Q: What does PBEsol give for Sr2Ca2La4In7Sn in R-3m, #166 (long dopant–dopant distance)?
A: The DOS near E_F (about ±0.4 eV) is 0.671 states/eV per atom and the energy change ΔE on forming the pair from isolated defects is -0.035 eV.

Task: estimate the LDA result for Y2Zr2BiSb in Cmcm, #63.
Answer: DOS near E_F (about ±0.4 eV) 0.949 states/eV per atom

Task: estimate the HSE06 result for a neutral Pt antisite on the Y site (PtY) in Y2PtN2 in I4/mmm, #139 (25 atoms per supercell).
Answer: DOS near E_F (about ±0.4 eV) 0.252 states/eV per atom

Q: What does r2SCAN give for a neutral Pd vacancy in CaPdIn4 in P21/m (24-atom cell)?
A: The DOS near E_F (about ±0.4 eV) is 0.371 states/eV per atom.

Q: What does SCAN give for In-site Sc (ScIn) in AgInSe2 (silver indium diselenide) in R-3m, #166 (1 out of 7)?
A: The DOS near E_F (about ±0.4 eV) is 0.231 states/eV per atom.

Task: estimate the HSE06 result for Sn-site In (InSn) (site 3 of 3) in Ni5Sn7 in I4mm, #107 (1 out of 21).
Answer: DOS near E_F (about ±0.4 eV) 0.279 states/eV per atom

Q: What does SG4 give for vanadium-site Sn (Sn_V) (site 1 of 3) in HfZr3V3N7 in R3m, #160 (doped with 16.7% tin)?
A: The DOS near E_F (about ±0.4 eV) is 0.471 states/eV per atom.

Task: estimate the HSEsol result for a neutral Pt-on-Pd antisite in Sc4RhPt2Pd in R-3m (32-atom cell).
Answer: DOS near E_F (about ±0.4 eV) 0.452 states/eV per atom

Q: What does PBEsol give for a neutral Y monovacancy (VY) in La3Y2ScTe6 in C2/m, #12 (36 atoms per supercell)?
A: The DOS near E_F (about ±0.4 eV) is 0.622 states/eV per atom.

Q: What does HSE06 give for Ag3Zn4Al4 in P-1, #2?
A: The DOS near E_F (about ±0.4 eV) is 0.259 states/eV per atom.

Task: estimate the rMS-RPBEl result for ScPdP in P31m (remark: doubtful: the average over energy may be far from the value at the Fermi level itself, and can even change the other way).
Answer: DOS near E_F (about ±0.4 eV) 0.222 states/eV per atom

Q: What does r²SCAN+SOC give for Sn-site Ge (GeSn) in RuAgSn4 in Fmmm, #69 (1 out of 16)?
A: The DOS near E_F (about ±0.4 eV) is 0.350 states/eV per atom.